Q: What does r²SCAN give for MgTi$_2$Ni$_3$ in P4/mmm?
A: The real dielectric function ε$_1$(633 nm) is 4.7 and the imaginary permittivity ε″ at 633 nm is 12.

Task: estimate the r²SCAN result for Pt$_2$AuB$_2$ in I4/mmm.
Answer: plasma energy 6.01 eV, root-mean-square Fermi velocity 8.99 ×10⁵ m/s, resistivity–mean free path product (ρλ) 12.8 ×10⁻¹⁶ Ω m², ħω_p,min 4.04 eV, maximum plasma frequency 6.78 eV and product of resistivity and electron mean free path along the most favourable axis 10.2 ×10⁻¹⁶ Ω m²

Task: estimate the r²SCAN+rVV10 result for K$_2$PtS$_{15}$ in Cc.
Answer: theoretical density 2.80 g cm⁻³

Task: estimate the r²SCAN result for Zr$_3$CN$_2$ in P$\bar{3}$m1.
Answer: stiffness coefficient c$_{11}$ 470 GPa, stiffness coefficient c$_{12}$ 133 GPa, stiffness coefficient c$_{13}$ 149 GPa, stiffness coefficient c$_{33}$ 446 GPa, stiffness coefficient c$_{44}$ 182 GPa and stiffness coefficient c$_{14}$ 21.1 GPa